Q: What does DFT (PBE) give for AuBe5-type Ni₅Zr (biaxial ε_∥ = +2.4%, (111) plane)?
A: The volume is 13 A^3/atom.